Ti6Ru7Be (R-3), (11-20) surface
functional: DFT-r2SCAN
work function φ: 4.2 eV

Nb6Si2O11 (R-3m), (0001) surface
functional: DFT-r2SCAN
work function φ: 5.7 eV

cubic perovskite SrNbO3 (Pm-3m), (110) surface
functional: DFT-r2SCAN
work function φ: 2.9 eV

PtGe2Si3As2 (P-1), (011) surface
functional: r2SCAN+rVV10
work function φ: 4.9 eV